First-principles data

At the RPBE//rev-vdW-DF2 level, (CH3)2NNH2* dissociation into N(CH3)2* and NH2* on Ru(0001) with 2.9 preadsorbed PF3 per nm² (in-plane cell area 1.02 nm²) (remark: any barrier to entering the layer is left out) shows an apparent activation barrier, referenced to the gas-phase reactant of -0.10 eV.
At the rev-vdW-DF2 level, MoI4* → MoI3* + I* on Mo(110) precovered with 10.7 O/nm² (in-plane cell area 1.12 nm²) (remark: this method missed its lab check on clean surfaces' barriers; the layer has a lower arrangement that the search missed; the saddle has no imaginary mode on a rigid slab; the layer rearranges into a higher form than its reference, and a lower one may exist) shows an apparent activation barrier, referenced to the gas-phase reactant of -2.60 eV.
According to RPBE//rev-vdW-DF2, the reaction N2H4* → 2 NH2* on Rh(211) precovered with 1.7 (MeCp) per nm² (in-plane cell area 1.78 nm²) (remark: the layer has a lower arrangement that the search missed; any barrier to entering the layer is left out) has an apparent activation barrier, referenced to the gas-phase reactant of -0.16 eV.
According to RPBE//rev-vdW-DF2, the reaction Ir(EtCp)(cod)* → Ir(cod)* + (EtCp)* on Ir(211) precovered with 5.5 H per nm² (1.82 nm² cell, cod: 1,5-cyclooctadiene) (remark: the barrier may be far too high, as the path may not begin at the reactant's lowest pose; any barrier to entering the layer is left out; DFT didn't follow the whole path) has an apparent activation barrier, referenced to the gas-phase reactant of 1.45 eV.